Crystal, Symmetry, Case, Functional, Density of states N(E) averaged over approximately E_F ± 0.2 eV [states/eV per atom]
ordered IrGe0.5Si0.5, Pmn2_1, "ε_[100] = -1%, uniaxial", r²SCAN, 0.417